Calculated properties

formula; symmetry; case; functional; remark; result
the gas-phase reaction Al(EtCp)Cl2 → Al(EtCp)Cl + Cl; -; -; RPBE//PBE0-D3(BJ); not checked against measurements; reaction enthalpy at 298 K 425.5 kJ/mol
a free-standing (112) film of 8 cation layers cut from tetragonal (P42/nmc) ZrO2; -; indexed on a 3.6 × 3.6 × 5.2 Å cell, with 1 × (O added as a peroxide) on each face per 37 Å² cell; r2SCAN on r2SCAN+rVV10 geometries; not checked against measurements; "E_surf (mean of both faces, relative to the crystal and free O2 at 0 K) 1.50 J/m²; formation energy relative to monoclinic P21/c bulk and gas-phase O₂ at 0 K 511.3 meV per cation; polymorph energy of the bulk from which the slab was cut, measured from the monoclinic (P21/c) bulk 79.8 meV per cation; peroxide formation energy per added O, referenced to the clean slab and O₂ (negative = exothermic) -0.499 eV; magnitude of the vacuum-level offset between the two faces 0.00 eV"
amorphous TaSi2; -; melt-quenched, atoms at rest; PBEsol + Kubo-Greenwood; "the same calculation in r2SCAN missed its lab check on glasses; such Si-rich glasses come out far too low; a learned potential made the glass"; residual resistivity ρ0 179 uOhm cm
reaction MoO2Cl2* + SiH3* → MoO2Cl* + SiH3Cl* on Mo/Si-terminated tetragonal MoSi2(110); -; -; RPBE//rev-vdW-DF2; -; activation energy relative to the separately adsorbed reactants 0.60 eV
clean TiN(100); -; "reaction MoCl5 → MoCl4* + Cl* at a full inhibitor layer of benzotriazole (bound by benzotriazole → C6H4N3* + ½ H2; 5.0 per nm²), less one molecule per cell,, lateral cell area: 1.78 nm²"; rev-vdW-DF2//r2SCAN+rVV10; "not checked against measurements; the top may be a constrained point on the way into the layer"; "ΔE‡ relative to the separated reactants 0.75 eV; shift of the transition-state energy by the inhibitor, inhibited less uninhibited surface, each at its best site 5.58 eV"
gas-phase dissociative electron attachment e⁻ + GaMe(nPr) → GaMe + nPr⁻; -; -; CCSD(T)//ωB97X-D3(BJ); not checked against measurements; thermochemical reaction threshold ΔE(0 K) 1.24 eV
amorphous SiO2 with 4.1 OH per nm²; -; "surface Si atom (bonded to 3 O, and to Si of the adsorbate; 1.5 Å below the adsorbate-free surface's top heavy atom) beside reacted SiF2 (inserted into a surface Si-O bond), coverage 0.69 per nm²"; r2SCAN ΔSCF on r2SCAN+rVV10 geometries; "its lab check passed, but had no case like this; one small patch, and a learned potential made the glass; the surface is metastable, as it has a lower form; other products may be lower"; "Si 2p3/2 binding energy (referenced to the vacuum level of the adsorbate-free surface, calibrated to one measured line) 107.97 eV; Si 2p3/2 binding energy shift relative to the substrate peak -0.89 eV; initial-state contribution to the substrate-referenced silicon 2p3/2 binding-energy shift -0.73 eV; relaxation contribution to the Si 2p3/2 chemical shift with respect to the substrate peak -0.16 eV"
polar Pca2₁ phase of Hf₀.₅Zr₀.₅O₂ with 6.25 cat.% Sm and compensating vacancies on 1.56% of O sites; -; zero stress, single Hf₁₅Zr₁₅Sm₂O₆₃ SQS cell, homogeneous polarization switching with polar and spacer layers interchanged; HSE06 on r2SCAN+rVV10 geometries; not checked against measurements; barrier height for polarization switching 46.4 meV per formula unit
gaseous SnEt2; -; name: diethyltin; ωB97M-V//ωB97X-D3(BJ); -; "contribution of tin 5p atomic orbitals to the molecular orbital holding the excess electron in the relaxed anion 95 %; root-mean-square radius of the excess electron's orbital at the optimized anion geometry 2.3 Å"
atomic phosphorus adsorbed as a layer on Si-terminated Mo₅Si₃(110); -; simulation cell of 1.01 nm² in the surface plane; rev-vdW-DF2; lies above a mixture of thinner and denser layers in rev-vdW-DF2; "work function of the adsorbate-covered surface at 9.9 per nm² 4.89 eV; average QTAIM (Bader) charge per adsorbate at 9.9 nm⁻² -0.47 e"
gaseous MoCp2Cl; -; name: chlorobis(cyclopentadienyl)molybdenum; ωB97M-V//ωB97X-D3(BJ); spin-contaminated; "Mo 4d component of the MO emptied upon vertical ionization 70 %; C 2p component of the MO emptied upon vertical ionization 18 %; Cl 3p component of the MO emptied upon vertical ionization 11 %; √⟨r²⟩ of the orbital emptied upon vertical ionization 1.7 Å"
diamond (C); -; Ni_C; DFT-r2SCAN; -; "nearest-neighbour Ni–C distance, charge state +1 1.74 Å; distance of the Ni atom from the lattice site, charge +1 0.09 Å; nearest-neighbour Ni–C distance, charge state -1 1.75 Å; distance of the Ni atom from the lattice site, charge -1 0.00 Å; nearest-neighbour Ni–C distance, charge state -2 1.74 Å; distance of the Ni atom from the lattice site, charge -2 0.11 Å"
H⁻ production by DEA to gas-phase SnHI₃ with SnI₃ as the neutral fragment; -; -; CCSD(T)//ωB97X-D3(BJ); not checked against measurements; thermochemical reaction threshold ΔE(0 K) 1.98 eV
the reaction MoOCl4(g) → Mo(s) + 2 Cl2(g) + 1/2 O2(g); -; -; CCSD(T) with measured sublimation enthalpies; -; ΔH(298 K) of reaction 5.59 eV
amorphous HfO2 with 6.7 OH per nm²; -; reaction O-H* + Ru(chd)(CO)3 → O-Ru(CO)3(chd·H)* (Ru(chd)(CO)3 = tricarbonyl(1,3-cyclohexadiene)ruthenium), 1.19 nm² cell; rev-vdW-DF2//r2SCAN+rVV10; "r2SCAN+rVV10 missed its lab check on barriers; a lower path may exist; one patch of a glass that a learned potential made"; "activation barrier from the adsorbed state 2.20 eV; ΔE‡ relative to the separated reactants 1.37 eV"
low-density non-crystalline InGaZnO₄ (mass density 5.53 g/cm³); -; "O atom (bonded to 1 In, 1 Ga and 2 Zn; 3.45 Å from the defect) at interstitial H (charge -1; as H on metal; nearest metals Zn at 1.6 Å, Zn at 2.0 Å, Zn at 2.6 Å, Ga at 3.1 Å and Ga at 3.2 Å)"; DFT-r2SCAN; "such values missed their lab check; a learned potential made the glass; usually not the lowest form at this charge"; "nuclear quadrupole coupling constant C_Q of ¹⁷O 3.79 MHz; quadrupolar asymmetry parameter ηQ 0.71"
[Fe(OH)₄]⁻ anion in water; -; tetrahedral, sextet; ωB97M-V/SMD//B3LYP-D4 with no outer waters; -; "HOMO energy -9.892 eV; LUMO eigenvalue (state may have diffuse character) 0.549 eV; continuum solvation energy -297.2 kJ/mol; total dipole moment (COM origin) 0.10 D"
gaseous Si(O)H(OH); -; name: hydrido(hydroxo)oxosilicon; ωB97M-V//ωB97X-D3(BJ); not checked against measurements; "vertical ionisation energy (VIE) 10.98 eV; adiabatic ionization potential 10.45 eV; AEA 0.46 eV; anion VDE 1.53 eV"
amorphous gallium-zinc oxide (1:1 Ga:Zn); -; "H atom (of a hydroxyl; nearest O at 0.973 and 1.93 Å; its O has Zn at 1.97 Å (which has 4 O), Zn at 1.98 Å (4 O), Zn at 2.26 Å (4 O)) at interstitial H (charge -1; as a hydroxyl; nearest metals Zn at 2.5 Å, Ga at 2.6 Å, Zn at 2.6 Å, Zn at 2.6 Å and Zn at 2.6 Å)"; LAK on r2SCAN geometries; "such values missed their lab check, which had only other elements; a learned potential made the glass; it may ionize in a larger cell; metals trap two of the electrons, and in HSE06 such forms are almost never as stable as charge +1; includes a lasting rearrangement of the glass"; "quadrupolar coupling C_Q(²H) 0.266 MHz; quadrupolar asymmetry parameter ηQ 0.03"
Cu; Fm-3m; cleavage through a sheet of Mo on Cu sites in the (111) plane, 4.52 Mo per nm² or 1 per 4 primitive cells of the plane, neutral cell, cut between atomic planes 2.06 Å apart; r2SCAN+rVV10 on r2SCAN geometries; not checked against measurements; Griffith work of fracture after relaxation (both fracture surfaces together) 3.74 J/m²
CHOH on (010)-oriented ScSi with a mixed Sc/Si terminating layer (crystal axes chosen so that c < a < b); -; -; rev-vdW-DF2; -; "net Bader charge of the adsorbate -1.12 e; ΔΦ upon adsorption (1 adsorbate per 1.16 nm²) 0.26 eV; ω_max of the adsorbate (harmonic) 3367 cm-1"
head-to-tail 90° (011) domain wall in Pca2_1 HfO₂ containing the La_Hf–V_O defect complex; -; a twin that exchanges b and c, by the operation (a,c,b), charge +1, defect at (0.5, 0, 0.5) and (0.25, -0.25, 0.75) of the non-polar parent's cell, 3-fold O site, one defect per 74 Å² of wall, wall moving with oxygen staying in its cation tetrahedron; LDA on r2SCAN+rVV10 geometries; not checked against measurements; energy barrier for moving the defect-free domain wall over the same wall area 0.088 eV
TiAl; P4/mmm, tetragonal; random substitution of titanium by aluminum, 24% of Ti sites, equivalent to 11.8 per 100 total lattice sites, no thermal vibrations, isotropic average; LDA + Kubo-Greenwood on PBEsol geometries; not checked against measurements; "residual resistivity ρ0 112 uOhm cm; ρ_res/c (c = defect concentration) 9.5 μΩ cm per % of sites"
*TiBr₂ → *TiBr + *Br on C54-TiSi₂(111) (Si-terminated); -; -; rev-vdW-DF2; this method puts whole depositions too far uphill; ΔE_rxn (species adsorbed separately) 0.16 eV
isolated slab with 8 metal-atom layers built from bulk ferroelectric Pca21 Hf₀.₅Zr₀.₅O₂ in the (011) orientation; -; c as the polar axis, Hf layers alternating with Zr layers, 37 Å² surface cell with 3 H₂O added to each side and 1 H⁺ removed from the positive side and placed on the negative side; r2SCAN+rVV10; "the same calculation in HSE06 missed its lab check; sensitive to the arrangement of H; the k-mesh can miss a band edge"; "ionization energy from the bulk VBM at the positive polar surface 6.53 eV; ionization energy from the bulk VBM at the negative polar surface 5.69 eV"
c-Si; -; Hᵢ–Au_Si complex, charge +1, spin 1/2, about C1 symmetry, nucleus: Si with 4 Si at 2.36 to 2.37 Å, 3.8 Å from the atom with the most spin; DD-PBE0 on HSE06 geometries; the isotropic part lacks core polarization; "isotropic hyperfine constant a(²⁹Si) -13.3 MHz; anisotropic ²⁹Si hyperfine constant b (A∥ = a + 2b) -3.84 MHz"
the reaction Al(iPr-amd)I* → Al(iPr-amd)* + I* on Al/Co-terminated CoAl(110); -; iPr-amd: N,N'-diisopropylacetamidinate; rev-vdW-DF2; "this method missed its lab check; a bond is so stretched that an adsorbate may be little more than its pieces"; energy barrier for the surface reaction from the adsorbed initial state 0.42 eV
amorphous-phase Ga₂O₃; -; "Ga atom (bonded to 4 O; 3.46 Å from the defect) at an O vacancy holding two H (charge 0; as two H on metals; the missing O was bonded to 3 Ga; nearest metals Ga at 1.7 Å, Ga at 1.9 Å, Ga at 2.1 Å, Ga at 2.9 Å and Ga at 3.2 Å)"; DFT-r2SCAN; "not checked against measurements; a learned potential made the glass; with the core hole its sign may differ"; "initial-state chemical shift of the Ga 1s binding energy from its mean in the defect-free film 0.17 eV; initial-state Ga 1s core-level shift (CLS) from the same atom's binding energy in the pristine structure -0.11 eV"
LaRh₂Ge₂; I4/mmm, tetragonal; r²SCAN geometry; DFT-r2SCAN; -; "ballistic-limit conductance per cross-sectional area, current crossing the (001) plane 0.574 ×10¹⁵ S/m²; ballistic-limit conductance per cross-sectional area, current crossing the (100) plane 0.360 ×10¹⁵ S/m²; ballistic-limit conductance per cross-sectional area, current crossing the (110) plane 0.355 ×10¹⁵ S/m²; ballistic-limit conductance per cross-sectional area, current crossing the (101) plane 0.413 ×10¹⁵ S/m²; ballistic-limit conductance per cross-sectional area, current crossing the (111) plane 0.389 ×10¹⁵ S/m²"
gas-phase AsH₃⁺ formation via e⁻ + YCl₃(AsH₃) → YCl₃ + AsH₃⁺ + 2e⁻; -; -; ωB97M-V//ωB97X-D3(BJ); not checked against measurements; thermochemical reaction threshold ΔE(0 K) 10.42 eV
gas-phase reaction GeH3(hmds) → GeH2 + SiMe3(NHSiMe3); -; hmds: bis(trimethylsilyl)amido; CCSD(T)//PBE0-D3(BJ); not checked against measurements; reaction enthalpy at 298 K 157.5 kJ/mol
clean Rh(111) surface; -; etch step SF6(g) → 3 F (each on 1 Rh) + SF3 (near the surface, with no covalent bond to it), where the SF3 is held as a cation (SF6 breaking its S-F bond), lateral cell area of 0.99 nm²; r2SCAN+rVV10; "not checked against measurements; r2SCAN+rVV10's magnetism here may be an artefact"; "activation energy from the adsorbed state 0.51 eV; saddle-point energy relative to the separated reactants 0.19 eV; Ea,rev 1.93 eV; overall barrier height, max(Ej − Ei) for state j after state i 0.51 eV"